Simulation summary

[rev-vdW-DF2] α-cristobalite SiO2(101) slab bearing 4.9 single silanols (≡Si-OH) per square nanometer of surface, band of the rock of CH2 bonded to two C (mixed with the skeletal bend at Ir bonded to four C and two O; Ir-C stretch of CH bonded to two C and Ir; the 5th highest in wavenumber of 5 such; one mode per cell) at the reacting site after the step O-H* + Ir(EtCp)(cod) → O-Ir(cod)* + EtCpH (cod = 1,5-cyclooctadiene), computational cell 1.6 nm² in area (remark: not checked against measurements; the product may have lower forms; less sure, as it couples to atoms that were held): infrared intensity (per cell, field normal to the surface) = 0.5 km/mol
[r2SCAN+rVV10] NH2/NH-terminated β-Si3N4(0001) (6.0 NH2 nm⁻², 6.0 NH nm⁻²), band of the wag of NH2 bonded to Si (mixed with the Si-N stretch of NH2 bonded to Hf and Si; one mode per cell) at the reacting site after the step N-H* + N-Hf(NH2)3* → (N)2Hf(NH2)2* + NH3 (earlier: HfCl4 binds at N-H and loses Cl as HCl, then NH3 replaces the grafted group's Cl with NH2, releasing HCl (three times)), computational cell 1.5 nm² in area (remark: not checked against measurements; the product may have lower forms): infrared intensity (per cell, field normal to the surface) = 14 km/mol
[r2SCAN+rVV10] amorphous InGaZnO4 surface carrying 6.9 × 10¹⁴ OH/cm², band of the bend of OH bonded to Ga (mixed with the bend of OH bonded to two Zn; the higher in wavenumber of 2 such; one mode per cell) at the reacting site before the step O-H* + O-AlMe2* → (O)2AlMe* + CH4 (earlier: AlMe3 monomer binds at O-H and loses Me as CH4), computational cell 1.2 nm² in area (remark: not checked against measurements; one small patch, and a learned potential made the glass; noisy force constants): infrared intensity (per cell, field normal to the surface) = 3.0 km/mol
[PBEsol] α-Al2O3(0001) (hydroxylated, bridging OH: 15.3 nm⁻²), band of the rock of CH2 bonded to C and Ru (mixed with the twist of CH2 bonded to C and Ru; the 2nd highest in wavenumber of 3 such; one mode per cell) at the reacting site after the step Ru(dmbd)(CO)3 → Ru(dmbd)(CO)2* + CO (dmbd = 2,3-dimethylbutadiene), computational cell 1.4 nm² in area (remark: not checked against measurements; the product may have lower forms): infrared intensity (per cell, field normal to the surface) = 0.7 km/mol
[PBEsol] bare Si(001)-2×1, band of the antisymmetric Ge-H stretch of GeH2 bonded to Ge (mixed with the antisymmetric Ge-H stretch of GeH2 bonded to two Ge; one mode per cell) at the reacting site after the step Ge2H6(g) → Ge2H5* + H* (at the two atoms of one dimer (bare Ge and bare Ge)), computational cell 2.4 nm² in area (remark: not checked against measurements; the product may have lower forms): infrared intensity (per cell, field normal to the surface) = 29 km/mol
[rev-vdW-DF2] bare Mo(110), band of the umbrella of CH3 bonded to C (mixed with the antisymmetric deformation of CH3 bonded to C; the lower in wavenumber of 2 such; one mode per cell) at the reacting site before the step Et* + H* → C2H6 (earlier: C2H6 dissociates at a bond to H), 1.1 nm² cell (remark: not checked against measurements): infrared intensity (per cell, field normal to the surface) = 3.3 km/mol